DFT results

Crystal & Space group & System & Method & Result \\
\hline
TaPb₂ScO₆ & Pmm2, #25 & -1% uniaxial deformation along [001] & PBE & maximum distance from Sc to its first-shell neighbors 2.232 Å; ⟨ε_⊥⟩ 0.244 % \\
ordered Sc₀.₅Ga₀.₅N & C2/m, #12 & +1% biaxial strain parallel to (001) & PBE & maximum distance from Sc to its first-shell neighbors 2.287 Å; ε_zz (z normal to the (001) plane) -0.839 % \\
GaSc₂YN₄ & Cm, #8 & at 8 GPa & PBEsol & maximum distance from Sc to its first-shell neighbors 2.335 Å; dilatation ΔV/V -4.040 % \\
Sc3Al2N5 & Immm & - & PBEsol & maximum distance from Sc to its first-shell neighbors 2.220 Å \\